Computed values

With PBE, we obtain for a W_{Hf} center in TiZrHfN₃ (P3m1) (1 in 4) a density of electronic states g(E) within roughly 0.4 eV on either side of the Fermi level of 0.380 states/eV per atom.
Calculations on the (11-20) surface of Li2BiNbO6 (R-3) (10.3 Å film) with HSE06@PBE yield a calculated E_gap of 2.5 eV.
Calculations on the (100) facet of TiZrSr₂O₆ (I4/m) (11.4 Å film) with r2SCAN yield a surface energy σ of 1.2 J m-2.
Calculations on a P_{Te} center (site 1 of 2) in a sheet of GeSb₂Se₂Te₂ (1 in 8) with LDA (remark: doubtful) yield a total spin magnetic moment of the cell of 0.000 μB and a highest spin magnetic moment among all atomic sites of 0.000 μB.
With MACE-MPA-0 (machine-learned potential), we obtain for Zr3Zn (P63/mmc) an atomic volume of 21 A^3/atom.
Calculations on the (001) surface of rock-salt TiN (Fm-3m) (10.5 Å film) with AM05 yield a density of electronic states g(E) within roughly 0.2 eV on either side of the Fermi level of 0.404 states/eV per atom.
With PBE, we obtain for a B_{C} center (next to 3 Si and 1 Sn) in Sn₂Si₃C₄Ge (P3m1) (1 in 16) a density of electronic states g(E) within roughly 0.4 eV on either side of the Fermi level of 0.066 states/eV per atom.
With PBE, we obtain for ordered Hf₀.₅Ti₀.₅Si (P2₁/m) a minimum interatomic distance of 2.423 Å.
Calculations on Cu₂K₂Cl₃Br₃ (Cm) with PBEsol yield a ΔE_f of -1.1 eV per atom.
Calculations on Pb₂Cs₂Cl₃Br₃ (Amm2) with PBE yield a ΔE_f of -1.5 eV per atom.
Calculations on Ga₂InAl₃Te₄S₄ (Pm) with PBE yield a ΔE_f of -0.4 eV per atom.
Calculations on the (100) surface of BaSrCuO3 (Pmmn) (7.4 Å film) with HSE06 (remark: doubtful: this k-mesh is coarse for a metal) yield a work function Φ of 2.3 eV.